DFT results

Compound; Space group; Case; expt.; Theory; Remark; Result
TaNbO₅; Cm; -; -; DFT-PBEsol; -; E_f -2.81 eV atom⁻¹
ZnS; P6222; -; ZnS (phase not stated): band gap 3.8 eV (direct); rev-vdW-DF2; doubtful; theoretical E_gap 1.43 eV
Si₃CSn₂; P3m1; P = 8 GPa; -; DFT (LDA); -; theoretical E_gap 0.00 eV
HfZr; P-6m2; -; -; DFT-r2SCAN; -; atomic volume 22.9 Å^3/atom